First-principles data

adsorbate-free Rh(111), surface Rh atom (bonded to 9 Rh, and to N of the adsorbate; 0.1 Å above the adsorbate-free surface's top heavy atom) beside intact adsorbed aniline, surface coverage 1.01 nm⁻² by PBEsol ΔSCF on r²SCAN+rVV10 geometries (remark: its lab check passed, but had no case like this) => Rh 3d5/2 BE (vs. E_F, one-point calibration to experiment) 307.08 eV, E_B(Rh 3d5/2) − E_B(substrate Rh 3d5/2) -0.14 eV